Calculated properties

With r2SCAN, we obtain for CsHf8N11 (P-3m1) a modulus of rigidity of 25 GPa and a Young's modulus of elasticity of 66 GPa.

Calculations on Hf2 O6 Sn1 (Pbcn) with r2SCAN yield a crystallographic density Dx of 8.68 g/cc, an energy relative to competing phases of 39 meV/atom and an E_coh of 6.79 eV atom⁻¹.

Calculations on Co8 Ir15 Zn9 (P3m1) with r2SCAN yield an E_form of -0.09 eV atom⁻¹.

With r2SCAN, we obtain for the (10-14) facet of C1 O1 Sc2 (R-3m) a workfunction of 3.32 eV.